Formula, Symmetry, Method, Result
monoclinic AgAu6Sn2, "C2/m, #12", r²SCAN, ⟨V_Bader⟩(Ag) 16.3 Å^3; ⟨V_Bader⟩(Au) 20.6 Å^3; ⟨V_Bader⟩(Sn) 20.0 Å^3
orthorhombic CH5N3, "P2_12_12_1, #19", r²SCAN+rVV10, ⟨V_Bader⟩(C) 7.6 Å^3; ⟨V_Bader⟩(H) 2.6 Å^3; ⟨V_Bader⟩(N) 17.5 Å^3